Calculated properties

M06-SX gives Na₂RbCsS₂ [P4mm, no. 99] a calculated band-gap energy of 3.3 eV.